First-principles data

With r²SCAN, we obtain for a Zn atom (bonded to 5 O; 3.25 Å from the defect) at an O vacancy (charge 0; the missing O was bonded to 2 In, 1 Ga and 1 Zn; nearest metals In at 1.9 Å, Zn at 2.0 Å, Ga at 2.0 Å, In at 2.1 Å and Zn at 3.3 Å) in amorphous InGaZnO4 (remark: such values missed their lab check; a learned potential made the glass) a C_Q(⁶⁷Zn) of 17.6 MHz and an asymmetry parameter η of the electric field gradient tensor of 0.12. With r²SCAN with semicore states, we obtain for a Zn atom (bonded to 4 O at 1.93 to 2.05 Å) in amorphous In-Ga-Zn oxide (In:Ga:Zn = 1:1:2) (defect-free, quenched sample 3) (remark: such values missed their lab check; a learned potential made the glass) a C_Q(⁶⁷Zn) of 22.4 MHz. With LAK on r²SCAN geometries, we obtain for a Zn atom (bonded to 4 O; 3.53 Å from the defect) at an O vacancy holding one H (charge -1; as H on metal; the missing O was bonded to 4 Zn; nearest metals Zn at 1.9 Å, Zn at 2.1 Å, Zn at 2.1 Å, Zn at 2.8 Å and Zn at 3.0 Å) in amorphous In-Ga-Zn-O (In:Ga:Zn = 1:1:4) (remark: such values missed their lab check; a learned potential made the glass; it may ionize in a larger cell; metals trap two of the electrons, and in HSE06 such forms are almost never as stable as charge +1) a C_Q(⁶⁷Zn) of 27.2 MHz. Calculations on a Zn atom (bonded to 4 O at 1.87 to 2.04 Å) in amorphous Ga-Zn-O with Ga:Zn = 1:5 (defect-free, quenched sample 2) with HSE06 on r²SCAN geometries (remark: such values missed their lab check; a learned potential made the glass) yield a C_Q(⁶⁷Zn) of -19.5 MHz. With LAK on r²SCAN geometries, we obtain for a Zn atom (bonded to 4 O at 1.86 to 2.04 Å) in amorphous In-Ga-Zn-O (In:Ga:Zn = 1:3:6) (defect-free, quenched sample 3) (remark: such values missed their lab check; a learned potential made the glass; the sign means little, as η is near 1) a C_Q(⁶⁷Zn) of 19.8 MHz. With r²SCAN, we obtain for a Zn atom (bonded to 5 O; 3.44 Å from the defect) at interstitial H (charge -1; as H on metal; nearest metals Zn at 1.7 Å, Zn at 1.9 Å, In at 2.5 Å, Zn at 2.6 Å and Zn at 2.7 Å) in amorphous In-Zn oxide (In:Zn = 1:5) (remark: such values missed their lab check; a learned potential made the glass; usually not the lowest form at this charge) a C_Q(⁶⁷Zn) of 20.0 MHz and an asymmetry parameter η of the electric field gradient tensor of 0.64. Calculations on a Zn atom (bonded to 5 O at 1.97 to 2.10 Å) in amorphous In-Ga-Zn-O (In:Ga:Zn = 5:1:6) (defect-free, quenched sample 4) with r²SCAN with semicore states (remark: such values missed their lab check; a learned potential made the glass; the sign means little, as η is near 1) yield a C_Q(⁶⁷Zn) of 22.4 MHz. With r²SCAN, we obtain for a Zn atom (bonded to 4 O; 2.11 Å from the defect) at interstitial H (charge -1; as a hydroxyl; nearest metals Zn at 2.1 Å, In at 2.5 Å, In at 2.5 Å, In at 2.6 Å and In at 3.2 Å) in amorphous In-Zn-O with In:Zn = 5:1 (remark: such values missed their lab check; a learned potential made the glass; it may ionize in a larger cell; metals trap two of the electrons, and in HSE06 such forms are almost never as stable as charge +1) a C_Q(⁶⁷Zn) of 34.6 MHz and an asymmetry parameter η of the electric field gradient tensor of 0.89. Calculations on a Zn atom (bonded to 3 O and 1 H; to 4 O without the defect; 1.75 Å from the defect) at interstitial H (charge -1; as H on metal; nearest metals Zn at 1.6 Å, Zn at 1.7 Å, In at 2.6 Å, In at 2.7 Å and In at 3.5 Å) in amorphous In-Ga-Zn-O (In:Ga:Zn = 3:1:1) with r²SCAN (remark: such values missed their lab check; a learned potential made the glass; usually not the lowest form at this charge; includes a lasting rearrangement of the glass; the sign means little, as η is near 1) yield a C_Q(⁶⁷Zn) of 29.1 MHz and an asymmetry parameter η of the electric field gradient tensor of 0.93. Calculations on a Zn atom (bonded to 4 O at 1.94 to 2.03 Å) in amorphous Ga-Zn-O with Ga:Zn = 2:1 (defect-free, quenched sample 2) with r²SCAN (remark: such values missed their lab check; a learned potential made the glass) yield a C_Q(⁶⁷Zn) of 28.4 MHz and an asymmetry parameter η of the electric field gradient tensor of 0.10. Calculations on a Zn atom (bonded to 4 O; 3.19 Å from the defect) at interstitial H (charge -1; as H on metal; nearest metals Zn at 1.7 Å, Zn at 1.7 Å, Zn at 2.6 Å, In at 3.0 Å and Zn at 3.1 Å) in amorphous In-Zn-O with In:Zn = 1:3 with r²SCAN (remark: such values missed their lab check; a learned potential made the glass; usually not the lowest form at this charge; includes a lasting rearrangement of the glass) yield a C_Q(⁶⁷Zn) of -15.2 MHz and an asymmetry parameter η of the electric field gradient tensor of 0.80. With LAK on r²SCAN geometries, we obtain for a Zn atom (bonded to 4 O at 1.93 to 2.01 Å) in amorphous In-Ga-Zn-O (In:Ga:Zn = 1:2:1) (defect-free, quenched sample 1) (remark: such values missed their lab check; a learned potential made the glass) a C_Q(⁶⁷Zn) of -15.1 MHz. Calculations on a Zn atom (bonded to 4 O at 1.95 to 2.04 Å) in amorphous In-Ga-Zn-O (In:Ga:Zn = 3:1:2) (defect-free, quenched sample 1) with r²SCAN (remark: such values missed their lab check; a learned potential made the glass) yield a C_Q(⁶⁷Zn) of -15.2 MHz and an asymmetry parameter η of the electric field gradient tensor of 0.70.